First-principles data

cubic Zn2Ti (Fd-3m), starting from the Fd-3m phase / LDA (remark: doubtful: it includes the strain energy of another functional's geometry) / formation energy -0.22 eV per atom